the reaction AlF2* → AlF* + F* on Al/Co-terminated CoAl(110)
functional: r2SCAN+rVV10//rev-vdW-DF2
remark: the same calculation in rev-vdW-DF2 missed its lab check; the slab's lower magnetic state isn't used
activation barrier from the adsorbed reactant: 0.59 eV

amorphous-phase InGaZnO4, Zn atom (bonded to 5 O; 3.64 Å from the defect) at interstitial H (charge -1; as a hydroxyl; nearest metals Zn at 2.4 Å, Zn at 2.5 Å, Ga at 2.5 Å, Ga at 2.5 Å and In at 2.8 Å)
functional: LAK on r2SCAN geometries
remark: such values missed their lab check; a learned potential made the glass; metals trap two of the electrons, and in HSE06 such forms are almost never as stable as charge +1
quadrupole coupling C_Q of ⁶⁷Zn: 31.8 MHz

otherwise clean GaN(10-10), band of the antisymmetric Ga-N stretch of NH bonded to three Ga (mixed with the skeletal bend at NH bonded to three Ga; one mode per cell) at the reacting site before the step H* + H* → H2(g) (at two bonded surface atoms (Ga-H and N-H)), slab model with a cell area of 1.3 nm²
functional: PBEsol
remark: not checked against measurements; less sure, as it couples to atoms that were held; rough, from few k-points
infrared intensity (per cell, summed over both in-plane directions): 610 km/mol

amorphous HfO2 with 6.7 OH per nm², surface O atom (bonded to 3 Hf, and to Cl of the adsorbate; 2.5 Å below the adsorbate-free surface's top heavy atom) beside intact adsorbed ClF3, coverage 0.84 per nm²
functional: HSE06 ΔSCF on r2SCAN+rVV10 geometries
remark: its lab check passed, but had no case like this; one small patch, and a learned potential made the glass; at best metastable, as a reacted form is lower
core-level O 1s binding energy (from the vacuum level of the adsorbate-free surface, calibrated to one measured line): 535.17 eV
core-level O 1s binding-energy shift (relative to the substrate's own line): 0.82 eV